DFT results

NiWP2 (P63/mmc) by HSE12s → elastic constant C33 357.2 GPa, elastic constant C44 154.1 GPa, Poisson's ratio (Hill average) 0.259, longitudinal speed of sound in a polycrystal 6.290 km/s, transverse speed of sound in a polycrystal 3.590 km/s, elastic Debye temperature 503.1 K
AlBP2 (R3m) by DFT (r2SCAN) → elastic constant C33 292.6 GPa, elastic constant C44 60.73 GPa, Poisson's ratio (Hill average) 0.227, Vickers hardness (empirical estimate) 11.28 GPa, longitudinal speed of sound in a polycrystal 9.022 km/s, transverse speed of sound in a polycrystal 5.361 km/s
MgCoCu2B (P4/mmm) by DFT (r2SCAN) → elastic constant C33 347.7 GPa, elastic constant C44 35.51 GPa, Poisson's ratio (Hill average) 0.325, longitudinal speed of sound in a polycrystal 5.949 km/s, transverse speed of sound in a polycrystal 3.031 km/s, elastic Debye temperature 443.9 K
Ti6CoCu (I4/mmm) by hybrid DFT (HSE06) → elastic constant C33 188.8 GPa, elastic constant C44 93.83 GPa, Poisson's ratio (Hill average) 0.281, longitudinal speed of sound in a polycrystal 6.523 km/s, transverse speed of sound in a polycrystal 3.598 km/s, elastic Debye temperature 481.5 K